VNi3Al2 [P4/mmm]
functional: DFT-r2SCAN
CIELAB lightness L*: 74
a* (CIELAB colour): 0.00
color parameter b*: -3
C* (CIELAB color): 3

ditin trioxide (Sn2O3) [R-3]
functional: DFT-HSE06
theoretical minimum direct energy gap: 3.50 eV
theoretical electronic band gap E_g with SOC included: 3.20 eV
theoretical spin-orbit-corrected direct band-gap energy: 3.48 eV

Ca3AgAl3Sn2 [P-62m]
functional: DFT-r2SCAN
electric field gradient (EFG) V_zz at calcium nuclei: -0.90 ×10²¹ V/m²
EFG asymmetry (Ca): 0.55
Ca NQCC (absolute value): 0.889 MHz
highest pure quadrupole resonance frequency of calcium: 0.184 MHz
electric field gradient (EFG) V_zz at silver nuclei: -1.94 ×10²¹ V/m²
EFG asymmetry (Ag): 0.00

YScN2 [P4/mmm]
functional: GW (G₀W₀@r2SCAN)
theoretical VBM–CBM gap: 1.1 eV

V8Ru [I4/mmm]
functional: DFT-r2SCAN
electric field gradient (EFG) V_zz at ruthenium nuclei: 4.25 ×10²¹ V/m²
EFG asymmetry (Ru): 0.00
Ru NQCC (absolute value): 47.2 MHz
highest pure quadrupole resonance frequency of ruthenium: 14.2 MHz

Hf3CP [Cmcm]
functional: DFT-r2SCAN
Fermi-level DOS projected onto Hf 5d orbitals (per eV per Hf atom): 0.48
Fermi-level DOS projected onto C 2p orbitals (per eV per C atom): 0.077
Fermi-level DOS projected onto P 3p orbitals (per eV per P atom): 0.060

CoAu3Al6 [P3m1]
functional: DFT-r2SCAN
atomic volume: 16 Å3/atom

Rb3CoAg2H9 [R-3m]
functional: DFT-r2SCAN
ρλ product along the least favorable axis: 170 ×10⁻¹⁶ Ω m²
current spin polarization: -57 %

K3Y3PuS8 [R-3m]
functional: r2SCAN+rVV10
potassium 3p occupation number per atom: 6.0
band center ε_3p − E_VBM of occupied K states: -13.00 eV
yttrium 4d occupation number per atom: 1.7
plutonium 6d occupation number per atom: 2.4
plutonium 5f occupation number per atom: 5.0
band center ε_5f − E_VBM of occupied Pu states: -1.16 eV

CaTa2O6 [Pnma]
functional: DFT-r2SCAN
electric field gradient (EFG) V_zz at calcium nuclei: 1.87 ×10²¹ V/m²
EFG asymmetry (Ca): 0.20
Ca NQCC (absolute value): 1.85 MHz
highest pure quadrupole resonance frequency of calcium: 0.394 MHz
electric field gradient (EFG) V_zz at tantalum nuclei: 9.96 ×10²¹ V/m²
EFG asymmetry (Ta): 0.93

Cs2MnRhH6 [P-3m1]
functional: DFT-r2SCAN
hydrogen 1s occupation number per atom: 1.3
E_F-referenced center of mass of the occupied H 1s partial DOS: -5.62 eV

BaC2O4·2H2O [P21/c]
functional: r2SCAN+rVV10
second-order elastic constant C11: 66.0 GPa
second-order elastic constant C12: 30.4 GPa
second-order elastic constant C13: 30.8 GPa
second-order elastic constant C22: 98.2 GPa
second-order elastic constant C23: 29.6 GPa
second-order elastic constant C33: 57.6 GPa

MnPd4Bi [C2/m]
functional: DFT-r2SCAN
second-order elastic constant C11: 198 GPa
second-order elastic constant C12: 127 GPa
second-order elastic constant C13: 87.8 GPa
second-order elastic constant C22: 186 GPa
second-order elastic constant C23: 112 GPa
second-order elastic constant C33: 200 GPa

Co3P6O20 [C2221]
functional: r2SCAN+U
P–O nearest-neighbor distance: 1.49 Å
Co–O nearest-neighbor distance: 1.83 Å

Na2CuNbS4 [P-42m]
functional: r2SCAN+rVV10
atomic volume: 32 Å3/atom

Ni3Rh2 [Immm]
functional: DFT-r2SCAN
unscreened Drude ħω_p: 6.15 eV
lowest principal unscreened plasma frequency: 5.07 eV
LSPR quality factor −ε′/ε″ (λ = 633 nm): 0.57
opaque-surface solar absorptance α_sol: 26 %
luminous transmittance T_lum for a 10 nm thin film: 14 %
hyperbolic bandwidth: 0.00 eV